First-principles data

crystal  symmetry  case  functional  remark  result
AlHCl2 adsorbed on Ni(111)  -  -  RPBE//rev-vdW-DF2  the same calculation in rev-vdW-DF2 missed its lab check on binding energies; some starts fell apart, so it may be short-lived  harmonic free energy of adsorption at 10 Pa and 200 °C 0.58 eV; harmonic free energy of adsorption at 10 Pa and 300 °C 0.83 eV; harmonic free energy of adsorption at 10 Pa and 400 °C 1.07 eV
silicon (100)-(2×1) surface, dimer dangling bonds each saturated by one H  -  reaction Si-H* + Si(nPr)Cl3 → Si-Si(nPr)Cl2* + HCl (ligand exchange on a hydrogen-ended surface), surface cell area 1.18 nm²  transition-state theory on r2SCAN+rVV10  not checked against measurements; another reaction may be faster  log10 of the rate constant in s⁻¹ from the adsorbed state at 300 °C -3.3; log10 of the rate constant in s⁻¹ from the adsorbed state at 400 °C -1.0
α-germanium  -  vacancy paired with a substitutional Sb dopant (V<sub>Ge</sub>–Sb<sub>Ge</sub>), total spin moment of 1 μB in the -2 charge state and 0 μB in the -3 charge state  HISS  such values missed their lab check  vertical transition energy for radiative electron capture, initial charge state -2 0.19 eV; vertical photoionisation energy for electron release from charge state -3 0.40 eV; photon energy of vertical emission on hole capture at charge -3, if radiative 0.66 eV; vertical photoionization energy for hole emission from charge state -2 0.87 eV
theta-aluminum(III) oxide  -  H at an interstitial site paired with a Mg atom occupying an Al lattice site (H<sub>i</sub>–Mg<sub>Al</sub>), most stable configuration of each charge state  DD-r2SCAN  the pair may not be bound; not checked against measurements  lowest principal value of the defect elastic dipole, q = -2, Fermi energy at the valence-band maximum (expansion positive) 12.6 eV; second-largest principal value of the elastic dipole tensor P<sub>ij</sub> at q = -2 with the Fermi level at the valence band edge (positive sign for expansion) 13.7 eV; highest elastic dipole principal value for the defect with charge -2, Fermi level at the top of the valence band (expansion positive) 18.7 eV
Ga_Si defect in the topmost plane of the Si-terminated (111) surface of CoSi<sub>2</sub>  -  -  rev-vdW-DF2  this method missed its lab check on pure metals; the thin clean slab is slightly more stable with its upper planes slid  substitutional impurity formation energy (μ_Ga set by gaseous GaH<sub>3</sub> minus 3/2 H<sub>2</sub>, μ_Si by bulk solid Si) -1.25 eV; impurity segregation energy, E(this site) − E(same site type 6.1 Å deep) -0.40 eV
monoclinic hafnium(IV) oxide  P2<sub>1</sub>/c  Os atom occupying a Hf lattice site (Os<sub>Hf</sub>), total spin moment of 0 μB in the -2 charge state and 1 μB in the -3 charge state  HISS  a lower electronic state was found; one charge is never the lowest (negative U); one vibration describes it poorly; from an extrapolated curve; such values missed their lab check  Huang–Rhys factor for lattice relaxation after the charge-state change -2 → -3, evaluated in charge state -3 160
wurtzite AlN  P63mc  Ga on Al's site next to O on N's site, in its lowest form at each charge  r2SCAN  not checked against measurements  lowest principal value of the defect elastic dipole, q = +1, Fermi energy at the valence-band maximum (expansion positive) -1.9 eV; second-largest principal value of the elastic dipole tensor P<sub>ij</sub> at q = +1 with the Fermi level at the valence band edge (positive sign for expansion) -1.5 eV; highest elastic dipole principal value for the defect with charge +1, Fermi level at the top of the valence band (expansion positive) 7.7 eV
Os on Ni(110) in pseudomorphic registry  -  -  PBEsol  the same calculation in r2SCAN+rVV10 missed its lab check on wetting  film growth energy per atom for monolayer 2, referenced to the relaxed bulk metal 0.74 eV
bare Ru(0001) slab  -  reaction C2H3O2* + H2 → AcOH + H* at a full inhibitor layer of acetic acid (bound by AcOH → C2H3O2* + ½ H2; 7.6 per nm²), cell footprint 1.57 nm², gas pressure set to 10 Pa  transition-state theory on r2SCAN+rVV10  this method missed its lab check on layers' densities and losses  log10 of the back-reaction rate constant in s⁻¹ at 250 °C 8.6; −k<sub>B</sub> d ln k<sub>des</sub>/d(1/T) of the gaseous product at 250 °C 1.02 eV; log10 of the pre-exponential factor for product desorption in s⁻¹ at 250 °C 19.2; lg(k<sub>des</sub>/s⁻¹) for gaseous product desorption, T = 250 °C 9.5; log10 of the reactive sticking coefficient at 250 °C -15.2
gas-phase reaction Sn(OMe)4 → Sn(OMe)3 + OMe  -  -  a collision-limit estimate on CCSD(T)//PBE0-D3(BJ)  not checked against measurements  upper limit of log10 k∞ (k∞ in s⁻¹) at 200 °C -15.7; upper limit of log10 k∞ (k∞ in s⁻¹) at 300 °C -9.6; upper limit of log10 k∞ (k∞ in s⁻¹) at 400 °C -5.3
gas-phase reaction CoF3 → CoF2 + F  -  -  PBE0-D3(BJ)  -  BDE_298 286.5 kJ mol⁻¹; ΔS<sub>rxn</sub> at 298 K and 1 bar 111 J/(mol K)
the reaction HCO* → CH* + O* on Al-terminated γ-TiAl(110)  -  -  harmonic transition-state theory on RPBE//rev-vdW-DF2  -  lg(k<sub>fwd</sub>/s⁻¹) at 200 °C 10.8; lg(k<sub>fwd</sub>/s⁻¹) at 300 °C 11.2; lg(k<sub>fwd</sub>/s⁻¹) at 400 °C 11.6; log10(k<sub>rev</sub>/s⁻¹) at 300 °C, per site at unit coverages -7.5
CH<sub>3</sub>NCCH<sub>2</sub>/RuAl(100) (Al-terminated)  -  -  RPBE//rev-vdW-DF2  the same calculation in rev-vdW-DF2 missed its lab check  energy of adsorption (negative = exothermic) -1.61 eV; formation energy w.r.t. CH<sub>4</sub>(g) + NH<sub>3</sub>(g) + H<sub>2</sub>(g) 3.76 eV
Ga-substituted 3C-SiC (F-43m, 0.926% of the C sublattice, dopant concentration 4.5×10²⁰ cm⁻³)  -  periodic neutral impurities, r2SCAN lattice of the undoped host, spin-orbit coupling neglected  TASK on r2SCAN geometries  not checked against measurements  calculated mean energy of the majority-spin Ga p level in the gap (above the valence band edge) 0.87 eV; calculated bottom of the majority-spin Ga p level in the gap (above the valence band edge) 0.82 eV; calculated top of the majority-spin Ga p level in the gap (above the valence band edge) 0.93 eV; majority-spin Ga p gap-state occupancy 100 %; share on Ga of the majority-spin Ga p level in the gap 29 %
Ce-substituted Pca2₁ Hf<sub>0.5</sub>Zr<sub>0.5</sub>O<sub>2</sub>, 18.8% of cation sites  -  cell relaxed to zero stress, single Hf<sub>13</sub>Zr<sub>13</sub>Ce<sub>6</sub>O<sub>64</sub> SQS, all units switched together via the tetragonal structure  r2SCAN+rVV10  -  mean anion shift relative to the cation sublattice 0.501 Å; Z* of an anion averaged over its travel -1.94 e
wurtzite gallium mononitride  -  Rh atom occupying a Ga lattice site (Rh<sub>Ga</sub>), total spin moment of 0 μB in the +2 charge state and 1 μB in the +1 charge state  HSE06 + one-dimensional multiphonon theory  such values missed their lab check badly, and real capture can be far faster  σ<sub>p</sub>(T = 300 K) for direct multiphonon capture of a hole at a defect of charge +1 2.9e-17 cm²; σ<sub>p</sub>(T = 150 K) for direct multiphonon capture of a hole at a defect of charge +1 5.2e-18 cm²; σ<sub>p</sub>(T = 450 K) for direct multiphonon capture of a hole at a defect of charge +1 6.5e-17 cm²; direct multiphonon rate coefficient for hole capture at T = 300 K into the defect with initial charge q = +1 2.9e-10 cm³/s; local Arrhenius activation energy of the cross-section for capturing a hole at charge +1, near 300 K 0.06 eV
low-density amorphous InGaZnO<sub>4</sub> (5.53 g/cm³)  -  O atom (bonded to 1 In, 1 Ga and 1 Zn; 2.69 Å from the defect) at an O vacancy (charge 0; the missing O was bonded to 2 In and 1 Ga; nearest metals Ga at 1.8 Å, In at 1.8 Å, In at 2.7 Å, Ga at 2.9 Å and Zn at 3.3 Å)  r2SCAN  not checked against measurements; a learned potential made the glass; with the core hole its sign may differ  O 1s BE shift (initial state only) vs. mean O BE of the defect-free film -0.60 eV; initial-state O 1s core-level shift (CLS) from the same atom's binding energy in the pristine structure 0.06 eV
ethylene glycol adsorbed on α-cristobalite SiO2(101) with 4.9 single silanols per nm²  -  adsorbed as the whole molecule, 0.61 per square nanometre  rev-vdW-DF2//r2SCAN+rVV10  the same calculation in r2SCAN+rVV10 missed its lab check  adsorption energy, defined as E(adsorbate/surface) − E(surface) − E(free adsorbate) -1.00 eV
Mo native oxide, modeled as a-MoO<sub>3</sub> with 4.1 OH/nm²  -  reaction O-H* + Ru(tmm)(CO)3 → O-Ru(CO)3(tmm·H)* (Ru(tmm)(CO)3 = tricarbonyl(trimethylenemethane)ruthenium) at a full inhibitor layer of (dimethylamino)trimethylsilane (bound by SiMe3(NMe2) + H* → SiC3H9* + C2H7N; 2.7 per nm²), less one molecule per cell,, cell footprint 1.46 nm², gas pressure set to 10 Pa  transition-state theory on HSE06-D3(BJ)//r2SCAN+rVV10  not checked against measurements; from a constrained structure, not a true saddle; one patch of a glass that a learned potential made; with estimated vibrations  log10 of the back-reaction rate constant in s⁻¹ at 250 °C 6.1
deprotonation of [Mg(H<sub>2</sub>O)<sub>6</sub>]²⁺ in water to give [Mg(OH)(H<sub>2</sub>O)<sub>5</sub>]⁺ and H⁺  -  -  ωB97M-V/SMD//B3LYP-D4 with no outer waters and a literature proton hydration energy  this method missed its lab check; the method's mean absolute error on like measurements is 4.1 log units  negative base-10 logarithm of the acid dissociation constant at 25 °C 10.1; standard Gibbs energy of reaction (Δ<sub>r</sub>G°) at 25 °C 57.6 kJ mol⁻¹
4H-SiC  P63mc  B on C's site next to interstitial C, in its lowest form at each charge  HSE06  not checked against measurements  Ω<sub>rel</sub> for q = -1 with E<sub>F</sub> at the valence-band maximum 15.2 Å³; defect relaxation volume in charge state -1 at E<sub>F</sub> = E<sub>CBM</sub> 14.8 Å³; dΔE_f/dε for (001) in-plane biaxial strain (positive in tension), q = -1, ε<sub>F</sub> = 0 at the VBM -393 meV/%; strain derivative of the defect formation energy for uniaxial stress along [100] (tensile strain positive), charge state -1, E<sub>F</sub> at the VBM, minimum over defect orientations -191 meV/%; maximum strain derivative of the defect formation energy over orientations, uniaxial tension along [100], charge state -1, Fermi level at the VBM -84 meV/%
zinc-blende BP  F-43m  Ni on B's site, in the growth that favours it most, with chemical potentials relative to the elements of -0.66 eV for Ni and -0.66 eV for B  r2SCAN with HSE06 band edges  not checked against measurements  defect formation energy ΔH<sub>D</sub>,q (q = +1, E<sub>F</sub> = E<sub>V</sub>) 2.19 eV; defect formation energy ΔH<sub>D</sub>,q (q = 0, E<sub>F</sub> = E<sub>V</sub>) 2.72 eV; defect formation energy ΔH<sub>D</sub>,q (q = -1, E<sub>F</sub> = E<sub>V</sub>) 4.05 eV; defect formation energy ΔH<sub>D</sub>,q (q = -2, E<sub>F</sub> = E<sub>V</sub>) 5.99 eV; defect formation energy at mid-gap 2.72 eV
amorphous indium zinc oxide with an atomic In:Zn ratio of 1:5  -  O atom (bonded to 4 Zn; 2.79 Å from the defect) at an O vacancy (charge 0; the missing O was bonded to 1 In and 3 Zn; nearest metals Zn at 1.6 Å, Zn at 1.7 Å, In at 2.2 Å, Zn at 2.6 Å and Zn at 3.1 Å)  HSE06 on r2SCAN geometries  such values missed their lab check; a learned potential made the glass  ¹⁷O quadrupolar coupling constant C_Q 1.55 MHz
C substituted for one Ta atom 0.6 Å beneath the N-terminated (10-11) surface of ε-TaN  -  C shifts off the site during geometry optimization  BEEF-vdW on rescaled rev-vdW-DF2 geometries  the same calculation in rev-vdW-DF2 missed its lab check on pure metals  reaction energy for C substitution on the Ta site, consuming CH<sub>4</sub>(g) and producing 2 H<sub>2</sub>(g) and Ta(s) 3.46 eV